At the HSE level, a neutral Ge interstitial in trigonal ordered Si0.5Ge0.5 (space group No. 156) (32-atom host supercell) shows a theoretical gap between the highest occupied and lowest unoccupied levels of 0.000 eV. At the GGA-PBE level, Sn substituting for Ga (next to 1 P and 3 Sb) in trigonal Ga3PAsSb (space group No. 156) (8.33% Sn-doped) shows a theoretical gap between the highest occupied and lowest unoccupied levels of 0.000 eV. According to PBE0, P substituting for O (site 2 of 6) in monoclinic bismuth titanium oxide (Bi2Ti4O11) (space group No. 12) (9.09% P-doped) has a theoretical gap between the highest occupied and lowest unoccupied levels of 0.000 eV. According to DFT-LDA, a neutral Al antisite on the P site (next to 3 Ga and 1 P) in rhombohedral ordered Ga0.5Al0.5P (space group No. 160) (28-atom host supercell) has a theoretical gap between the highest occupied and lowest unoccupied levels of 0.000 eV. According to GGA-PBEsol, O substituting for As (8-fold site) in tetragonal rubidium zinc arsenide (RbZn4As3) (space group No. 123) (substituted fraction x = 1/12) has a theoretical gap between the highest occupied and lowest unoccupied levels of 0.000 eV. At the GGA-PBEsol level, wurtzite CdO (space group No. 186) (-1% biaxial strain in the (0001) plane) shows a theoretical gap between the highest occupied and lowest unoccupied levels of 0.000 eV. At the GGA-PBE level, S substituting for P in NbP (space group Fdd2) (under +0.75% of biaxial strain in the (110) plane, 25% S) shows a theoretical gap between the highest occupied and lowest unoccupied levels of 0.000 eV. According to AM05, Hf substituting for Ta in TaNbP2 (space group Imm2) (11.1% Hf) has a theoretical gap between the highest occupied and lowest unoccupied levels of 0.000 eV. According to DFT-LDA, monoclinic Ga2Al3As4Sb (space group No. 8) has a theoretical gap between the highest occupied and lowest unoccupied levels of 0.029 eV. According to GGA-PBEsol, C substituting for P in hexagonal BP (space group No. 194) (substituted fraction x = 1/18) has a theoretical gap between the highest occupied and lowest unoccupied levels of 0.000 eV. According to GGA-PBEsol, Hg substituting for In (site 1 of 5) in In5AlP3As3 (space group P3m1) (1 in 15) has a theoretical gap between the highest occupied and lowest unoccupied levels of 0.000 eV and a theoretical largest spacing between adjacent energy levels near the Fermi level of 0.234 eV. According to r²SCAN+D3(BJ), Bi substituting for Te (next to 2 Hg and 2 Zn) in Hg2ZnTe3 (space group Imm2) (16.7% Bi) has a theoretical gap between the highest occupied and lowest unoccupied levels of 0.000 eV. At the PBEsol0 level, a neutral Al-on-As antisite in Al2AsSb (space group R3m) (28-atom cell) shows a theoretical gap between the highest occupied and lowest unoccupied levels of 0.779 eV and a largest single-site spin moment (m_max) of 0.095 Bohr magnetons. According to HSE06+D3(BJ), a neutral Si monovacancy in tetragonal SiC (space group No. 119) (biaxial ε∥ = +1% on (001), 32 atoms/cell) has a theoretical gap between the highest occupied and lowest unoccupied levels of 0.000 eV, a net spin magnetization integrated over the cell of 2 Bohr magnetons and a largest single-site spin moment (m_max) of 0.237 Bohr magnetons. At the r²SCAN level, a neutral Ge vacancy (site 2 of 2) in 4H-Ge (biaxial ε∥ = -3% on (0001), 32 atoms/cell) shows a theoretical gap between the highest occupied and lowest unoccupied levels of 0.000 eV. At the HSE level, a neutral F monovacancy in tetragonal Li4NF (space group No. 88) (24-atom host supercell) shows a theoretical gap between the highest occupied and lowest unoccupied levels of 0.807 eV, a net spin magnetization integrated over the cell of 1 Bohr magnetons and a largest single-site spin moment (m_max) of 0.038 Bohr magnetons. At the r²SCAN+rVV10 level, Sb substituting for Sn in 1T-SnSe2 (space group P-3m1) (1 in 9) shows a theoretical gap between the highest occupied and lowest unoccupied levels of 0.000 eV. At the GGA-PBEsol level, neutral H at an interstitial site in rhombohedral B2NP (space group No. 160) (28-atom host supercell) shows a theoretical gap between the highest occupied and lowest unoccupied levels of 0.000 eV. At the DFT-LDA level, Ni substituting for Mn in tetragonal CaMnAsBi (space group No. 119) (biaxially strained by +3% in the ordered crystal's own (001) plane, 1 out of 10) shows a theoretical gap between the highest occupied and lowest unoccupied levels of 0.000 eV. At the DFT-LDA level, C substituting for N in cubic Ge3N4 (space group No. 220) (6.25% C-doped) shows a theoretical gap between the highest occupied and lowest unoccupied levels of 0.520 eV. At the GGA-PBEsol level, a neutral As monovacancy (site 2 of 2) in rhombohedral Al7P3As2Sb2 (space group No. 160) (56-atom host supercell) shows a theoretical gap between the highest occupied and lowest unoccupied levels of 0.000 eV.